{"compound": "BN", "space_group": "No. 216", "system": "beryllium–vacancy pair moving on the boron sublattice, path: the lowest for long-range travel, charge -4", "method": "hybrid DFT (HSE06)", "remark": "the pair may not be bound; not checked against measurements", "lowest principal value of the saddle's elastic dipole less the ground state's orientation average (positive if it expands the crystal) [eV]": -6.7, "middle principal value of the saddle's elastic dipole less the ground state's orientation average (positive if it expands the crystal) [eV]": -1.8, "highest principal value of the saddle's elastic dipole less the ground state's orientation average (positive if it expands the crystal) [eV]": 14.2}